Calculated properties

## C5H5BrClN [Pca21], at 0.5 GPa
HSE06+D3(BJ) results
remark: doubtful
mh* (harmonic average over directions): 4.169 m0